DFT results

- clean Ru(0001) surface, band of the bend of CH bonded to two C and Ru (mixed with the C-C stretch of CH3 bonded to C; the 2nd highest in wavenumber of 4 such; 2 modes per cell) at the reacting site after the step Cu(acac)2 → Cu(acac)* + acac*, 1.0 nm² supercell: r2SCAN+rVV10 (remark: the product may have lower forms) contrib. of named motion to band 35 %
- alpha-cristobalite SiO₂ (101) surface carrying 4.9 × 10¹⁴ single silanols/cm², band of the scissor of CH2 bonded to two C (mixed with the bend of CH bonded to two C and Ir; C-C stretch of CH bonded to two C and Ir; 5 modes per cell) at the reacting site after the step O-H* + Ir(EtCp)(cod) → O-Ir(cod)* + EtCpH (cod = 1,5-cyclooctadiene), 1.6 nm² supercell: r2SCAN+rVV10 (remark: the product may have lower forms) contrib. of named motion to band 67 %
- half a monolayer of O in threefold-hollow sites on Mo(110), 2×1, band of the up-and-down vibration of H bonded to three Mo (mixed with the in-plane vibration of H bonded to three Mo; 2 modes per cell) at the reacting site after the step H2 → H* + H* (H2 dissociates at a bond to H), 1.1 nm² supercell: r2SCAN+rVV10 (remark: the product may have lower forms) contrib. of named motion to band 57 %
- AlN(0001), with OH on three in four of the top Al atoms and H2O on the rest, band of the bend of OH bonded to Al (mixed with the torsion of OH2 bonded to Al; Al-O stretch of OH bonded to Al; the lower in wavenumber of 2 such; 5 modes per cell), 1.0 nm² cell: r2SCAN+rVV10 (remark: the slab has an unscreened polarization field; noisy force constants) contrib. of named motion to band 62 %
- amorphous InGaZnO4 with 6.9 OH per nm², band of the bend of OH bonded to Ga and In (the lower in wavenumber of 2 such; one mode per cell) at the reacting site after the step O-H* + HfCl4 → O-HfCl3* + HCl, 1.2 nm² cell: r2SCAN+rVV10 (remark: one small patch, and a learned potential made the glass; the product may have lower forms) contrib. of named motion to band 72 %
- bare GaN(101̄0), band of the torsion of CH3 bonded to N (one mode per cell) at the reacting site after the step Hf(NMe2)4 → Hf(NMe2)3* + NMe2*, 1.0 nm² supercell: r2SCAN+rVV10 (remark: the product may have lower forms) contrib. of named motion to band 69 %
- hydroxylated α-Al2O3(0001), with 15.3 bridging OH per nm², band of the rock of CH3 bonded to Si (mixed with the antisymmetric Si-C stretch of CH3 bonded to Si; the 3rd highest in wavenumber of 3 such; 2 modes per cell) at the reacting site before the step O-SiMe3* + AlMe3 → O-AlMe2* + SiMe4 (earlier: SiMe3(NMe2) binds at O-H and loses NMe2 as HNMe2), 1.4 nm² cell: r2SCAN+rVV10 contrib. of named motion to band 48 %
- H/Si(100)-(2×1) at 1 ML coverage (one H on each dimerized Si), band of the skeletal bend at C bonded to two C and O (mixed with the rock of CH3 bonded to C; antisymmetric Ir-O stretch of O bonded to C and Ir; the 2nd highest in wavenumber of 4 such; 6 modes per cell) at the reacting site after the step Si-H* + Ir(acac)3 → Si-Ir(acac)2* + Hacac, 1.2 nm² supercell: r2SCAN+rVV10 (remark: the product may have lower forms) contrib. of named motion to band 50 %
- hydroxylated monoclinic HfO2(001), with 7.6 bridging OH per nm², band of the bend of OH bonded to two Hf (the 2nd highest in wavenumber of 3 such; 3 modes per cell) at the reacting site after the step O-H* + O-MoO2Cl* → (O)2MoO2* + HCl (earlier: MoO2Cl2 binds at O-H and loses Cl as HCl), 1.1 nm² cell: r2SCAN+rVV10 (remark: the product may have lower forms) contrib. of named motion to band 76 %
- clean Ta(110) surface, band of the bend of CH bonded to two C and two Ta (mixed with the C-C stretch of CH bonded to two C and Ta; the highest in wavenumber of 9 such; one mode per cell) at the reacting site after the step RuCp2 → Ru(C5H5)* + C5H5*, 1.2 nm² supercell: r2SCAN+rVV10 (remark: the product may have lower forms) contrib. of named motion to band 63 %
- β-phase Si₃N₄ (101̄0) surface with areal densities of 4.5 NH₂/nm² and 4.5 NH/nm², band of the scissor of NH2 bonded to Hf and Si (mixed with the scissor of NH2 bonded to Si; one mode per cell) at the reacting site after the step N-H* + Hf(NMe2)4 → N-Hf(NMe2)3* + HNMe2, 1.3 nm² supercell: r2SCAN+rVV10 (remark: the product may have lower forms) contrib. of named motion to band 75 %
- hydroxyl-covered monoclinic ZrO₂(1̄11) with 4.5 bridged OH groups per nm², band of the Zr-O stretch of O bonded to Hf and Zr (mixed with the antisymmetric Zr-O stretch of O bonded to Hf and three Zr; one mode per cell) at the reacting site before the step O-HfCl3* + H2O → O-HfCl2(OH)* + HCl (earlier: HfCl4 binds at O-H and loses Cl as HCl), 1.3 nm² supercell: r2SCAN+rVV10 (remark: less sure, as it couples to atoms that were held) contrib. of named motion to band 58 %
- clean Ir(111) surface, band of the rock of CH3 bonded to Al (mixed with the Al-C stretch of CH3 bonded to Al; 2 modes per cell) at the reacting site before the step Cl* + AlMe2* → AlMe2Cl (earlier: AlMe2Cl monomer dissociates at its bond to Cl), 1.0 nm² supercell: r2SCAN+rVV10 contrib. of named motion to band 76 %